{"compound": "rhombohedral B₂GaAl₂P₅", "space_group": "No. 160", "method": "DFT (PBEsol)", "volume per atom [Å^3/atom]": 16.7}
{"compound": "monoclinic NbWS₄", "space_group": "No. 8", "method": "DFT (PBEsol)", "D(E) averaged from about 0.2 eV below to about 0.2 eV above E_F [states/eV per atom]": 0.451}